Calculated properties

Be<sub>2</sub>AlPSe<sub>2</sub> (space group Cmc2<sub>1</sub>); MPB, on r²SCAN with the gap of HSE06; least pitch of two waveguides at 450 nm: 474 nm